DFT results

| Crystal | Space group | Case | Method | Remark | Result |
|---|---|---|---|---|---|
| rhombohedral LaInO3 (01-12) | R-3 | - | DFT-r2SCAN | - | ionisation energy 4.70 eV |
| Si16BC14N | Pmm2 | (010) surface | DFT-r2SCAN | may be polar | E_surf 2.78 J/m2 |
| orthorhombic PtI2 | Pmna | - | DFT-HSE06 | - | calculated E_gap 0.51 eV |
| Cs2SnH6 | Fm-3m | - | Meep, on r2SCAN with the gap of HSE06 | - | wire-grid PER at 193 nm 26.7 dB; wire-grid polarizer transmittance at 193 nm 31 % |
| monoclinic InGa2N3 | Cc | gap: own, wavelength: 1550, thickness: 500 | DFT-r2SCAN | - | calculated blueshift of the optical absorption onset from the electronic band gap 0.03 eV; calculated Kane energy at the minimum direct band gap 6.28 eV; real part of the complex refractive index at 1550 nm 2.41; double refraction for 1550 nm light 0.017 |
| monoclinic Li5Ni4GaTi2O12 | C2 | - | DFT-r2SCAN | - | V/N 8.7 Å3/atom |
| orthorhombic B4CN2 | Imma | - | DFT-r2SCAN | - | theoretical density 3.10 g/cc; energy relative to the most stable decomposition products 276 meV per atom; cohesive energy 6.55 eV per atom; total density of states (TDOS) at EF 0.07 per eV per atom |
| tetragonal Sc4O5 | I4/m | - | DFT-r2SCAN | - | electrical resistivity of a square nanowire 8 nm wide at 300 K (r2SCAN) 30.1 μΩ-cm |
| ScZr4N4 | I4/m | - | anisotropic Eliashberg theory in r2SCAN | - | superconducting transition temperature from anisotropic Eliashberg theory in r2SCAN, including any correction for spin-orbit coupling 13.1 K |
| tetragonal MgAl2SiAs4 | I-4 | temperature: 300 | Boltzmann equation in PET-MAD, on a structure that the potential relaxed and DFT didn't | - | κC/(κP + κC) at 300 K (phonon BTE, ML potential) 0.27 %; four-phonon scattering fraction for heat-carrying phonons at 300 K (BTE, MLIP) 12.0 %; MFP below which phonons contribute 50% of κ_lat at 300 K (ML potential, BTE) 267.0 nm; a-axis lattice thermal conductivity at 300 K (BTE, machine-learned potential) 36.43 W m⁻¹ K⁻¹; κ_lat along the b axis at 300 K from the phonon Boltzmann equation with a machine-learned potential 36.43 W m⁻¹ K⁻¹; κph ∥ c (300 K, BTE, ML potential) 31.40 W m⁻¹ K⁻¹ |
| ThSn2O6 | C2/m | wavelength: 248, thickness: 2000, diameter: 80, bias: 5, gap: HSE06, bands: semilocal | a photodiode's simulation (drift-diffusion, with HSE06's gap and AMSET on r2SCAN's bands) | - | photodiode f_3dB 2.79 GHz; QE at 248 nm 98 %; bandwidth × quantum efficiency 2.72 GHz; saturation photocurrent per unit area 405.9 A/cm² |
| hexagonal MgZnGa | P63mc | - | DFT-r2SCAN | - | net magnetic moment μ 0.00 Bohr magnetons per atom |
| hexagonal Li2Ca3N6 | P63/mcm | - | DFT-r2SCAN | the magnetic order is undecided | maximum local magnetic moment 0.06 μB; μ_0M_s 0.03 T; absolute value of the spin polarization at EF 15 %; energetic preference for ferromagnetism over the lowest-lying alternative ordering 2 meV per magnetic atom |
| Pt2Si | I4/mmm | - | DFT-r2SCAN | - | spin polarization of the current (negative for minority spin) 0.00 %; smallest unscreened plasma frequency for any polarisation direction 6.21 eV; maximum plasma frequency over all directions 9.22 eV; resistivity–mean free path product 10.9 10⁻¹⁶ Ω m²; (ρλ)_min (best transport axis) 6.4 10⁻¹⁶ Ω m²; ρ × λ (worst-case axis) 16.9 10⁻¹⁶ Ω m² |
| monoclinic Zr2Mo2C3 | C2/m | - | DFT-r2SCAN | - | G-modulus 116 GPa; tensile modulus 294 GPa |
| trigonal GaGe2AsH2Cl2 | P3m1 | - | DD-r2SCANH with spin-orbit coupling | - | calculated E_gap 1.79 eV |
| tetragonal SrCa4Se3 | I4mm | - | DFT-PBEsol | - | calculated E_gap 0.00 eV |
| monoclinic Ga2Ti6O13 | C2/m | - | DD-r2SCANH with spin-orbit coupling | - | energy by which the lowest direct gap exceeds the band gap with the DD-r2SCANH functional 0.12 eV |
| monoclinic ordered NaGe0.5Si1.5P3 | C2 | temperature: 300 | Boltzmann equation in r2SCAN | - | κl,avg at T = 300 K (r²SCAN) 1.09 W m⁻¹ K⁻¹; lowest directional κL at 300 K (r2SCAN, phonon BTE) 0.48 W m⁻¹ K⁻¹; r2SCAN Boltzmann-transport lattice thermal conductivity anisotropy (highest/lowest direction) at 300 K 2.93; mean relative phonon linewidth at 300 K (BTE, r2SCAN) 3.98 %; proportion of κL due to wave-like phonon tunnelling at 300 K (Boltzmann equation, r2SCAN) 34.72 % |
| tetragonal Sc4PdAu5 | P4/mmm | - | DFT-r2SCAN | - | spectral width of the hyperbolic region 0.00 eV; C*ab 3; lightness index L* 69; CIELAB a* 2; b* value -2; lowest plasma energy ħω_p over all polarisations 4.19 eV |
| monoclinic Tl2GeTe3 | P21/c | temperature: 600, bands: hse06, carriers: holes, doping: 19 | r2SCAN's bands fitted to HSE06's (with spin-orbit coupling) | - | input bandgap (HSE06+SOC) 0.54 eV |
| RbBiSb | C2/m | - | DFT-r2SCAN | - | G-modulus 7 GPa; tensile modulus 18 GPa |
| L11 PtAg | R-3m | - | PET-MAD, in a cluster expansion on structures that the potential relaxed and DFT didn't | - | order–disorder transition temperature from an MLIP-based cluster expansion 910 K; complete disordering temperature (MLIP-based cluster expansion) 960 K; antisite fraction at 1000 K from an MLIP-based cluster expansion 50 %; energy of ordering from the cluster expansion of a machine-learned force field 63 meV per atom |
| orthorhombic CuAl3 | Cmcm | - | r2SCAN, from the optical spectrum | - | free-carrier plasma energy 6.50 eV |
| orthorhombic MnFe2Ge2 | Pmma | - | DFT-r2SCAN | - | theoretical density 7.36 g/cc; energy relative to the most stable decomposition products 65 meV per atom; cohesive energy 4.11 eV per atom; total density of states (TDOS) at EF 0.45 per eV per atom |
| orthorhombic CsGaSb4 (001) | Pnma | - | r2SCAN+rVV10 | may be polar | E_surf 0.52 J/m2 |
| rhombohedral CdGa2SiN4 | R-3 | - | HSE06, on the structure from r2SCAN | - | high-frequency dielectric constant (HSE06) 3.66 |
| cubic Bi2Zn3O6 | I-43m | - | DFT-r2SCAN | - | calculated direct band gap 2.52 eV |
| TlSrSn2O6 | Fm-3m | - | r2SCAN+rVV10 | - | Drude plasma frequency for E ∥ a 2.54 eV; plasma frequency ωp along b 2.54 eV; ħω_p,c 2.54 eV; maximum plasma frequency over all directions 2.54 eV |
| hexagonal HfTaIr6B8 | P-6 | - | DFT-r2SCAN | - | G-modulus 114 GPa; tensile modulus 301 GPa |
| NbFeSb half-Heusler (110) | - | ISPIN = 1 | DFT-r2SCAN | - | vacuum work function 4.12 eV |
| Ga2SbAs | Pmn21 | - | r2SCAN+rVV10 | - | V/N 25.4 Å3/atom |